Simulation summary

| compound | space group | system | theory | density of electronic states g(E) within roughly 0.2 eV on either side of the Fermi level [states/eV per atom] | ⟨σ_∥⟩ (tension positive) [GPa] |
|---|---|---|---|---|---|
| Ta2W3CN4 | P-6m2 | +2% (11-20) biaxial strain | r2SCAN | 0.362 | 14.81 |